Calculated properties

formula	symmetry	system	theory	result
MoWMgCuO8	P-1, triclinic	V_O^0 defect	r2SCAN	change in net magnetic moment per vacancy 0.17 Bohr magnetons
Au6HfY	P4mm, tetragonal	(110) surface	r2SCAN	WF 4.23 eV
CdMg2Se3	P-3m1, trigonal	(10-11) surface	r2SCAN	surface energy per unit area 0.47 J/m2
In4Ni4LaBa	P2/m, monoclinic	(100) surface, no spin	PBEsol	surface energy per unit area 0.76 J/m2
Al3Ir4CsGe	P4/nmm, tetragonal	-	r2SCAN	enthalpy of formation -0.79 eV atom⁻¹
TaPt	Pmma	-	PBEsol	magnetization M 0.00 μB/atom
Ti4Li3Cl11	P3, trigonal	-	rev-vdW-DF2	volume 20.5 Å³/atom
LaY2O3(OH)Se	R-3m	-	G0W0 with spin-orbit coupling	theoretical band gap 4.14 eV
Ga13Tb4	P2/m, monoclinic	-	r2SCAN	volume 20.1 Å³/atom
BeRh	Pm-3m, cubic	(310) surface	r2SCAN	surface energy per unit area 2.53 J/m2
ZrZnK2SeS3	Cm, monoclinic	-	r2SCAN	theoretical band gap 0.81 eV
Mg5In4Ga2O8(PO4)4	C2/m	-	r2SCAN+rVV10	G-modulus 81 GPa; modulus of elasticity in tension 206 GPa
LaO(NO3) (lanthanum oxynitrate)	P-62c, hexagonal	-	r2SCAN	enthalpy of formation -1.80 eV atom⁻¹
PbFCl-type samarium oxychloride	-	-	r2SCAN	ion-clamped dielectric constant (r²SCAN) 4.06
LiSiSe2	P2/c, monoclinic	-	r2SCAN+rVV10	bulk modulus 27 GPa
BaSrGe	Pnma	(100) surface	r2SCAN	surface energy per unit area 0.53 J/m2